DFT results

Calculations on CaCuMg<sub>6</sub>O<sub>8</sub> [P4/mmm, No. 123] with r²SCAN yield a Curie point T<sub>c</sub> of 102 K, a spin-wave stiffness constant D of 87 meV Å² and a magnetic exchange stiffness (A<sub>ex</sub>) of 0.22 pJ/m.
With r2SCAN + SOC, we obtain for V<sub>12</sub>MnSi<sub>3</sub> [Pmmm, No. 47] a m<sub>orb</sub>(Mn) for M ∥ b of 0.004 μB and an orbital magnetic moment of manganese with spins along c of 0.004 μB.